DFT results

Calculations on B_Ga–Ga_As in zinc-blende gallium monoarsenide (charge -1, spin 1/2, about Cs symmetry, nucleus: Ga with 1 Ga at 2.43 Å and 3 As at 2.48 to 2.50 Å, 2.43 Å from the atom with the most spin) with DD-PBE0 on HSE06 geometries (remark: rough, as it's sensitive to the k-mesh; the isotropic part lacks core polarization) yield a gallium-69 contact hyperfine constant of -51.4 MHz and a dipolar hyperfine coupling T(⁶⁹Ga) (A∥ = A_iso + 2T) of 0.30 MHz.